DFT results

At the r²SCAN level, the (001) facet of orthorhombic dicalcium silicide (space group Pnma) (top layer Ca, then Si) shows a Δz of surface Ca (positive away from the slab center) of -0.18 Å. At the r2SCAN+rVV10 with HSE06 band edges level, As_{S} in HfP2S6 (space group Fdd2) (16b site (0.01, 0.23, 0.17), under growth conditions most favorable to the defect) shows a midgap formation energy of 1.66 eV. At the r²SCAN level, Vac_{Ag}⁰ in ScAg2 (space group I4/mmm) (at the Ag-rich extreme) shows a defect formation energy of 1.43 eV. At the r²SCAN level, the (20-1) facet of Fe3Ge4 (space group C2/m) (top layer Ge, then Ge and Fe) shows a workfunction of 4.58 eV.